First-principles data

Task: estimate the transition-state theory on rev-vdW-DF2//r²SCAN+rVV10 result for tricarbonyl(1,3-cyclohexadiene)ruthenium adsorbed on a full inhibitor layer of acetic acid (bound by AcOH + OH* → C2H3O2* + H2O; 3.4 per nm²) on amorphous SiO₂ surface with an OH density of 4.1 nm⁻² (cell footprint 1.45 nm², gas pressure set to 10 Pa) (remark: not checked against measurements; one patch of a glass that a learned potential made; the slab has a lower form; with estimated vibrations).
Answer: log10(equilibrium coverage) of the molecularly adsorbed species at 250 °C, as a fraction of sites and with reactions neglected -8.9

Q: What does r²SCAN+rVV10 on rescaled rev-vdW-DF2 geometries give for one O atom filling a single Zr vacancy 4.3 Å beneath the Si-terminated (021) facet of ZrSi₂ (axes c < a < b, O relaxes off the site) (remark: the same calculation in rev-vdW-DF2 missed its lab check on pure metals)?
A: The substitution energy ΔE_sub (O reservoir: H₂O gas minus H₂, Zr reservoir: solid Zr) is 4.21 eV and the E_seg (vs. equivalent site 4.6 Å deep, negative when this site is preferred) is -0.22 eV.